Simulation summary

BHN(C(CH3)(NCH3))(CH3)(ads) on Ru(0001) / rev-vdW-DF2 / length of the longest N-C bond within the adsorbed species 1.51 Å / C–C bond distance in the adsorbate 1.52 Å
the aqueous equilibrium [AlCl(H2O)5]²⁺ ⇌ [AlCl(OH)(H2O)4]⁺ + H⁺ / r2SCAN-D4/SMD//B3LYP-D4 with no outer waters and a literature proton hydration energy (remark: the same calculation in ωB97M-V/SMD missed its lab check; the method's mean absolute error on like measurements is 4.0 log units) / ionisation constant pKa at 25 °C -0.2
α-quartz SiO2 in P3221, vacancy of Si, net spin 0 μB at charge 0 and 1 μB at charge -1, in a metastable form at charge 0 / HISS (remark: may be a broken-symmetry spin state; one charge is never the lowest (negative U); this method missed its lab check) / acceptor ionization energy (0/-) 4.04 eV / E_CBM - E(0/-) 4.94 eV
GeS2 (amorphous), one He atom, at the bottleneck in one periodic cell, closest contact 2.66 Å between He of the gas and S of the glass, opening centred 2.25 Å from the nearest atom of the undisturbed structure / transition-state theory on r2SCAN+rVV10 (remark: not checked against measurements; a learned potential made the glass; uncertain by an order of magnitude or more; a real film may be far more permeable) / base-10 logarithm of the gas permeability of that cell in mol/(m·s·Pa) at 25 °C in the dilute limit -19.1 / base-10 logarithm of the gas permeability of that cell in mol/(m·s·Pa) at 200 °C in the dilute limit -16.9 / base-10 logarithm of the gas permeability of that cell in mol/(m·s·Pa) at 400 °C in the dilute limit -15.8